[PBEsol on HSE06 geometries] 3C-SiC (F-43m), Sc on Si's site, 3C polytype, charge 0, spin 1/2, about C3v symmetry, nucleus: Sc with 4 C at 2.10 to 2.17 Å, part of the defect, 2.17 Å from the atom with the most spin (remark: not checked against measurements): ⁴⁵Sc quadrupolar coupling constant CQ = -11.9 MHz
[TASK on r²SCAN+rVV10 geometries] short-circuited W(110)/Hf0.5Zr0.5O2(001)/W(110) capacitor with a polar Pca2_1 film, thickness: 8 cation planes, alloy: ordered, electrodes: bcc W strained to the film, model: abrupt, single-domain, P reference: cubic fluorite, top interface: 1/2 added N per outermost cation (remark: not checked against measurements; such voltages were far off in lab checks, mostly with the wrong sign): (φn^top − φn^bottom)/e at zero displacement field = 0.06 V
[DFT-PBEsol] OH-terminated α-cristobalite SiO2(101) with 4.9 single Si-OH groups per nm², band of the Si-O stretch of OH bonded to Si (mixed with the bend of OH bonded to Si; the lower in wavenumber of 2 such; one mode per cell) at the reacting site after the step Hf-O-H* + SiH3(NiPr2) → Hf-O-SiH3* + HNiPr2 (earlier: HfCl4 binds at O-H and loses Cl as HCl, then H2O replaces the grafted group's Cl with OH, releasing HCl (three times)), A_cell = 1.6 nm² (remark: not checked against measurements; the product may have lower forms): integrated IR absorption intensity per cell, polarised along the surface normal = 160 km/mol
[DFT-r2SCAN] GaSb (F-43m) with Se on 3.12% of the Sb sites (5.5×10²⁰ cm⁻³), periodic array of neutral dopants, at the undoped r2SCAN+rVV10 lattice, no spin-orbit coupling (remark: not checked against measurements): ΔEC on doping, lowest sublevel of the split edge = -0.321 eV, lowest-sublevel spectral weight of the split conduction band minimum (CBM) = 53 %, doping-induced energy shift of the second level from the bottom of the split CB edge manifold = 0.082 eV, CB-edge spectral weight in the 2nd-lowest split level = 42 %
[HISS] O-for-N substitution at an N dangling-bond site back-bonded to two Si, near the Si2N2O/Si(001) interface, 4.6 angstroms inside the Si2N2O (amorphous) from interface 1 (remark: one site in one model; shallow levels aren't counted): stable defect charge state q from VBM to CBM of Si = 0.00 e
[DFT-HSE06] S_N at an interfacial N dangling bond with three Ga back-bonds in Al2SiO5/GaN(0001), 1.2 Å from the Al2SiO5/N-face GaN(000-1) interface (interface 2), on the GaN side (remark: one site in one model): shortest bond length of the S atom, to Ga, charge state 0 = 2.247 Å, IAO atomic charge of S for the defect in charge state 0 = -0.18 e
[r²SCAN on HSE06 geometries] InP, H_{i} center, charge 0, spin 1/2, about C3v symmetry, nucleus: P with 4 In at 2.55 to 2.58 Å, 2.58 Å from the atom with the most spin, mean of 3 alike (remark: this charge is never the stable one): integrated spin magnetization in the atom's Voronoi volume = 0.068 electrons
[DD-PBE0 on HSE06 geometries] beta-Ga2O3 (C2/m, no. 12), Ca_{Ga} center, charge 0, spin 1/2, on the Ga site with 6 O at a mean 2.00 Å, about C1 symmetry, nucleus: O with 2 Ga at 1.91 to 2.07 Å and 1 Ca at 2.32 Å, with the most spin: ¹⁷O isotropic hyperfine coupling constant = -56.0 MHz, ¹⁷O dipolar hyperfine coupling T (A∥ = a_iso + 2T) = -128 MHz, CQ(¹⁷O) = -14.5 MHz, integrated spin magnetization in the atom's Voronoi volume = 0.868 electrons
[RPBE//rev-vdW-DF2] elementary step BH2OC(CF3)(CHC(CF3)(O))* → BHOC(CF3)(CHC(CF3)(O))* + H* over the Ir(211) slab (remark: a bond is so stretched that an adsorbate may be little more than its pieces; a lower, chelated state may have been missed; the barrier may be far too high, as the path may not begin at the reactant's lowest pose): energy barrier for the surface reaction from the adsorbed initial state = 0.86 eV
[rev-vdW-DF2//r²SCAN+rVV10] otherwise H-covered Si(001)-2×1, reaction SiH2Br2(g) → SiH2Br* + Br* (dissociative adsorption) at neighbouring atoms of two dimers in one row (bare Si and bare Si), 2.36 nm² cell (remark: r2SCAN+rVV10 missed its lab check on barriers; a barrierless path may exist): activation energy from the adsorbed state = 0.01 eV, apparent barrier referenced to separated reactants = -0.63 eV, reverse barrier = 2.02 eV, overall energy barrier (largest rise from any state to a later one) = 0.01 eV
[transition-state theory on RPBE with PBEsol's prefactor] one Ti adatom at the A step of Hf(0001), the step with a square microfacet (remark: the same calculation in r2SCAN+rVV10 missed its lab check on barriers; the slab's magnetism may be an artefact): ledge-diffusion hop rate per path along the step bottom at 25 °C = 58000 s⁻¹, ledge-diffusion hop rate per path along the step bottom at 100 °C = 2.3e+06 s⁻¹, ledge-diffusion hop rate per path along the step bottom at 250 °C = 1.5e+08 s⁻¹, ledge-diffusion hop rate per path along the step bottom at 400 °C = 1.5e+09 s⁻¹
[r²SCAN+rVV10] bare Ge(100), with buckled dimers (p(2×2)), surface Ge atom (bonded to 4 Ge, and to Zr of the adsorbate; 1.7 Å below the adsorbate-free surface's top heavy atom) beside the adsorbed product of the step Zr(NMe2)4 → Zr(NMe2)3* + NMe2*, coverage 0.78 per nm² (remark: the product may have lower forms): Ge-Ge bond length (min) = 2.45 Å, length of the longest germanium–germanium bond = 2.53 Å, Ge–Zr bond length to the adsorbate = 3.22 Å